Computed values

* InGaZnO4 (P2/m), Ga on Zn's site next to a vacancy of O, an ordered alloy: HSE06 metastable triple donor level (3+/2+) above Ev 2.38 eV, metastable triple donor level (3+/2+) below Ec 0.60 eV, metastable double donor level (2+/1+) above Ev 1.99 eV, metastable double donor level (2+/1+) below Ec 1.00 eV
* stannite GaZn2CuSe4 (I-42m), H interstitial (H_i), at the defect's most favorable μ limit: r2SCAN with HSE06 band edges E_f(q = +1, EF = E_VBM) 0.95 eV, E_f(q = 0, EF = E_VBM) 2.34 eV, E_f(q = -1, EF = E_VBM) 3.42 eV
* trigonal InScAg2O4 (P-3m1), Ag-on-In antisite defect (Ag_In): HSE06 donor level (1+/0) above Ev 0.03 eV, donor level (1+/0) below Ec 2.15 eV, acceptor level (0/1-) above Ev 1.14 eV, acceptor level (0/1-) below Ec 1.04 eV
* monoclinic CH3CoNa3O7P2 (110) surface (P21/m), top layer HO (out of NaHO2), then Co, from the bulk band edges: HSE06 VBM depth below vacuum 4.95 eV
* C2H8Cl2CuN4 (C2/c), (001) surface, ending in H (out of H3N) over half a plane of H, half a plane of C2H4, half a plane of H, CN, Cl, H2N (out of H3N) and HN, from the bulk band edges: r2SCAN+rVV10 VBM depth below vacuum 5.66 eV
* monoclinic Mg3Te2Se (Cc), F-for-Te substitution (F_Te), site 4a: 0.39 0.08 0.14: r2SCAN+rVV10 with HSE06 band edges N_unpaired (q = +1) 0.00, N_unpaired (q = 0) 1, N_unpaired (q = -1) 0.00
* β-Si3N4 (P63/m), Ge on Si's site next to interstitial H: HSE06 (remark: some electrons of Ge_Si–H_i(-3) may be the host's own) metastable triple acceptor level (2-/3-) above Ev 5.26 eV, metastable triple acceptor level (2-/3-) below Ec 0.51 eV
* YPd2GeSi (I4mm), (001) surface, ending in Y over Si: r²SCAN vacuum work function 2.93 eV